| Formula | Symmetry | Theory | Net moment [μB per atom] |
|---|---|---|---|
| Fe6 Pd12 V1 | R3̄, no. 148 | r2SCAN | 1.1 |
| As2 Fe1 Rb1 Rh1 | I4̄m2, no. 119 | r2SCAN | 0.0 |
| Fe5 Mn1 Ti6 | Immm, no. 71 | r2SCAN | 0.0 |
| Ac1 C2 Co1 | Amm2, no. 38 | r2SCAN | 0.0 |
| Fe1 K3 O12 S3 | R3̄, no. 148 | r2SCAN+U | 0.0 |
| Eu1 O8 Rb1 Te2 | C2/c, no. 15 | r2SCAN | 0.5 |
| Ce3Ni6Si2 | Im-3m | r2SCAN | 0.3 |
| Ag1 Gd1 S3 Sr1 | C2/m, no. 12 | r2SCAN | 0.0 |